Computed values

[r²SCAN ΔSCF] amorphous InGaZnO4 (cooled at 270 K/ps), O atom (neighbours Zn at 1.84 Å (which has 3 O), In at 2.09 Å (6 O), In at 2.11 Å (6 O); 3.0 Å from the defect) at an O vacancy (charge 0; the missing O was bonded to 1 In, 1 Ga and 2 Zn; nearest metals Ga at 1.7 Å, In at 1.8 Å, Zn at 2.5 Å, Zn at 2.6 Å and Ga at 3.4 Å) (remark: not checked against measurements; a learned potential made the glass): O 1s core-level binding energy shift relative to the O average in the defect-free film = -0.67 eV